DFT results

Within r2SCAN, a (101) slab of tetragonal Hf$_{2}$PdSb$_{3}$ (space group P$\bar{4}$m2, tetragonal) (terminated by half a plane of Sb over Sb and Pd) is found to have a workfunction of 4.72 eV.
The (010) surface of CuAlSeS (space group Cc) (ending in Cu over AlSeS, from the bulk band edges) was studied in HSE06, where its valence band maximum below the vacuum level equals 6.18 eV.
A $\mathrm{N_{S}}$ center in wurtz-stannite Ag$_{2}$CdGeS$_{4}$ (site 2a at 0 0.38 0.87, in the growth that favours it most) was studied in r2SCAN with HSE06 band edges, where its formation energy for E$_{F}$ in the middle of the band gap equals 3.00 eV.
Within HSE06, As on Si's site next to Mg on Si's site in 4H-SiC (space group P63mc) is found to have a M$_{tot}$ (q = +1) of 2 μ_B, a M$_{tot}$ (q = 0) of 1 μ_B and a M$_{tot}$ (q = -1) of 0 μ_B.
Within r2SCAN, a (111) slab of triclinic CuZrF$_{6}$ (space group P$\bar{1}$, triclinic) (terminated by F over 2 F) is found to have a surface relaxation Δz of the outer F atoms (relative to the slab center, outward positive) of 0.03 Å.
La on W's site in 2H-WSe2 (space group P63/mmc) was studied in DD-RSH-CAM (remark: further charges may be stable), where its charge-state transition level (0/-1) referenced to the VBM equals 0.46 eV, its charge-state transition level (0/-1) under the CBM equals 1.06 eV, its charge-state transition level (-1/-2) referenced to the VBM equals 0.92 eV and its charge-state transition level (-1/-2) under the CBM equals 0.59 eV.
Within r2SCAN, a neutral $\mathrm{Vac_{Ga}}$ center in κ-Ga$_{2}$O$_{3}$ (site 4a at 0.18 0.03 0, Ga-rich) is found to have a defect formation energy of 8.94 eV.
Within r2SCAN, a (103) slab of tetragonal Sr$_{3}$TiRuO$_{7}$ (space group I4mm, tetragonal) (terminated by O over Sr, O, Sr, O and RuO and, on the other side, terminated by TiO over O) is found to have an average surface energy of 1.49 J/m2 and an isotropic part of the mean tensile surface stress of -0.2 N/m.